First-principles data

Calculations on Cu2InAlO4 (space group P2/m) with DFT (PBEsol) (remark: doubtful) yield a mean electronic relative permittivity of 5.574, a mean lattice thermal conductivity at 300 K of 14.21 W/(m K), a mean lattice thermal conductivity at 300 K with a single isotope of each element of 14.40 W/(m K) and a long-wavelength refractive index (mean over directions) of 2.361. Calculations on YAgSeS (space group Cm) with DFT (PBEsol) yield a longitudinal speed of sound in a polycrystal of 3.851 km/s, a transverse speed of sound in a polycrystal of 1.968 km/s and an elastic Debye temperature of 229.1 K. Calculations on ScInGaN3 (space group P3m1, trigonal) (-0.75% uniaxial strain along [0001]) with DFT (r2SCAN) yield an energy relative to the unstrained cell of 0.818 meV/atom and a uniaxial stress, positive in tension of -2.901 GPa. Calculations on FeGaSi (space group F-43m, cubic) (on the lattice of FeGaGe) with PBEsol+SOC yield a density of states within about 0.2 eV of the Fermi level of 0.852 states/eV per atom and a largest spin moment on one atom of 0.001 μB.